Computed values

crystal; symmetry; case; method; remark; result
β-Si3N4(0001) with 6.0 NH2 and 6.0 NH per nm², then modified (NH2 replaced by Cl: 0.7 per nm²); -; recoil ejection of SiCl from the surface, center-of-mass impulse on SiCl along the outward normal, with its Si atom 2.30 Å below the highest atom and 3 Si-N bonds to the substrate, cell area 1.50 nm², T = 0 K; r2SCAN molecular dynamics; "not checked against measurements; a weaker kick already tears the group apart; the threshold for a recoil of one of its atoms alone could be quite different"; threshold recoil energy (at which the Si leaves as Si) 36.4 eV
non-crystalline In–Ga–Zn oxide with [In]:[Ga]:[Zn] = 3:2:1; -; "O atom (bonded to 2 In and 2 Zn; to 3 In and 2 Zn without the defect; 2.28 Å from the defect) at an O vacancy (charge +2; the missing O was bonded to 1 In, 1 Ga and 1 Zn; nearest metals Ga at 2.1 Å, Zn at 2.1 Å, In at 2.2 Å, Ga at 3.1 Å and Ga at 3.3 Å)"; LAK on r2SCAN geometries; "such values missed their lab check; a learned potential made the glass"; quadrupole coupling C_Q of ¹⁷O 1.84 MHz
isolated Ga adatom on a 1T-PtS2 monolayer; -; -; r2SCAN+rVV10; may depend on the cell and k-mesh; "distance to the nearest S atom (at its lowest site) 2.72 Å; height above the clean surface's outermost atom (at its lowest site) 1.85 Å; Bader charge (at its lowest site) 0.64 e; magnitude of its Hirshfeld spin moment (at its lowest site) 0.00 μB"
hydroxylated α-cristobalite SiO2(101) (single silanols, 4.9 OH/nm²); -; "band of the antisymmetric deformation of CH3 bonded to C (mixed with the scissor of CH2 bonded to C and N; 4 modes per cell) at the reacting site after the step O-H* + SiMe3(NEt2) → O-SiMe2(NEt2)* + CH4, 1.6 nm² per periodic cell"; GGA-PBEsol; "not checked against measurements; the product may have lower forms; rough, from few k-points"; infrared intensity (per cell, summed over both in-plane directions) 21 km/mol
GeH4 adsorbed on bare wurtzite ZnO(10-10); -; coverage 0.75 per nm², intact; r2SCAN+rVV10; at best metastable, as a reacted form is lower in r2SCAN+rVV10; "deformation energy of the surface 0.05 eV; deformation energy of the adsorbate 0.02 eV; interaction energy of the deformed adsorbate and surface -0.61 eV; nonlocal dispersion term of the adsorption energy -0.19 eV; zero-point energy change on adsorption 0.03 eV; highest harmonic wavenumber of the adsorbate 2228 cm-1"
free-standing puckered SnSe ML with Si at one Sn site; -; -; dielectric-dependent range-separated hybrid r2SCAN; -; "most stable charge with Fermi level in mid gap 0.00 e; highest stable charge 2 e; lowest stable charge 0.00 e"
gaseous Ni(Me-amd)I; -; Me-amd: N,N'-dimethylacetamidinate; PBE0-D3(BJ)//ωB97X-D3(BJ); the singlet is spin-contaminated, so the true gap may be twice this; energy of the singlet relative to the triplet 35.3 kJ/mol
bare GaN(10-10); -; ordered monolayer of the carboxylic acid C12H24O3 (R-COOH → RCOO* + H*, R = 11-hydroxyundecyl, H* on a surface anion); r2SCAN+rVV10 on rev-vdW-DF2 geometries; "not checked against measurements; a small difference, which magnifies errors"; "reaction energy per added molecule (on going from 2.43 to 3.04 per nm², negative if favourable) -4.6 eV; reaction energy per added molecule (on going from 3.04 to 4.06 per nm², negative if favourable) -3.3 eV"
Cu; Fm-3m; Zr_Cu–Cl_Cu defect pair, 108-site cell, d = 4.00 Å (sites 3.57 Å apart), no host neighbours in common; r²SCAN; -; "change in the relaxation volume on pairing 1.2 Å³; largest displacement of a host atom 0.13 Å; Bader charge of Zr 1.49 e; shortest Zr-Cu distance 2.62 Å; displacement of Zr off the lattice site 0.05 Å; Bader charge of Cl -0.60 e"
tetragonal (P42/nmc) Hf0.5Zr0.5O2:Tm with Tm at a cation-site fraction of 18.8% and compensating V_O at an O-site fraction of 4.69%; -; zero external stress, random alloy modelled by one Hf13Zr13Tm6O61 SQS; r2SCAN+rVV10; "this method missed its lab check; the polar phase is strongly distorted; nearer to cubic than to tetragonal"; energy relative to the polar Pca21 phase -51.1 meV per formula unit
Si-terminated hexagonal MoSi2(10-11) with one Mo atom 1.2 Å below the surface replaced by Ag; -; Ag displaced from the lattice site after relaxation; rev-vdW-DF2; -; "height of Ag above the clean surface's top atoms 0.03 Å; displacement of Ag from the lattice site 1.33 Å; distance from Ag to the nearest Si 2.50 Å; Bader charge of Ag -0.16 e; largest displacement of a host atom 0.22 Å"
aqueous [Ru(H2PO4)(OH)3(H2O)2] complex; -; "octahedral, triplet, ligand bound by 1 phosphoryl O, protonated at phosphoryl O ×2; ligand, in any protonation state: phosphate"; ωB97M-V/SMD//B3LYP-D4 with no outer waters; -; "HOMO energy -9.991 eV; LUMO energy (may be a diffuse state) -1.280 eV; continuum solvation energy -157.6 kJ/mol; dipole moment 8.25 D"